crystal  symmetry  system  observed  method  result
(601̄)-oriented Pd₃Ni₂Te₅Se₅ surface  Cm, monoclinic  without spin polarization  -  r2SCAN+rVV10  surface energy 0.3 J/m^2
(0001)-oriented Ag₁₅Li₅Po₃ surface  P3̄, trigonal  -  -  DFT (r2SCAN)  surface energy 0.2 J/m^2
GaIn₃O₆  Pna2₁, orthorhombic  -  -  hybrid DFT (HSE06)  magnetization M 0.0 Bohr magnetons per atom
YNaK₂F₆  P2₁/c, monoclinic  -  -  r2SCAN+rVV10  mass per unit volume 3.16 g/cm3; formation energy ΔEcp relative to the most competing phases 33 meV atom⁻¹; E_coh 4.87 eV per atom
(101̄7)-oriented In₂Pd₂Rh₃Li₃ surface  R3̄m, rhombohedral  -  -  DFT (r2SCAN)  WF 4.1 eV
LuAlO3  Pnma  -  -  SCAN  magnetization M 0.0 Bohr magnetons per atom
CdSc₄HfAs₆O₂₄  C2, monoclinic  neutral V_{O}, μ_O at the O-rich limit  -  DFT (r2SCAN)  E_form 2.3 eV
AlZnON  P4₂/m, tetragonal  -  -  DFT (r2SCAN)  shear modulus μ 65 GPa; tensile modulus 172 GPa
Pd₂Li₃  I4/mmm, tetragonal  -  -  r2SCAN+D4  mass per unit volume 5.81 g/cm3; formation energy ΔEcp relative to the most competing phases 15 meV atom⁻¹; density of states at the Fermi level 0.23 per eV per atom
BaSi2-type barium digermanide  -  -  band gap = 1.0 eV (orthorhombic)  hybrid DFT (HSE06)  calculated E_gap 1.0 eV
Hf₅Te₃  P6₃/mcm, hexagonal  -  -  DFT (r2SCAN)  magnetization M 0.0 Bohr magnetons per atom
Au₃Ba₁₀I₁₇  P2₁/m, monoclinic  compare: mixture  -  LDA against the same mixture relaxed again  ΔE_LDA vs. competing-phase mixture 40 meV atom⁻¹